DFT results

Ge3C (P63mc, #186) by PET-OMat-S (machine-learned potential) => elastic constant C44 49.38 GPa
ordered Cd0.5Zn0.5S (P3m1, #156), biaxially strained by +0.5% in the (0001) plane by PBEsol => hole mass (harmonic mean over directions) 0.401 m_e, energy relative to the unstrained cell 0.281 meV/atom, mean in-plane stress, positive in tension 0.567 GPa
Al2GaBAs4 (P-42m), +1.2% biaxial strain in the (001) plane by PBEsol => lattice constant a 5.509 Å, lattice constant c 5.427 Å, density 4.377 g/cm³, mean distance to the nearest neighbour 2.270 Å, shortest distance from B to its first shell of neighbours 2.160 Å, longest distance from B to its first shell of neighbours 2.160 Å
V2CdSe4 (Fd-3m, #227), constrained to the CdCr2Se4 lattice by PBEsol => density of states within about 0.4 eV of the Fermi level 0.818 states/eV per atom, spin polarisation near the Fermi level 97.29 %, largest spin moment on one atom 1.911 μB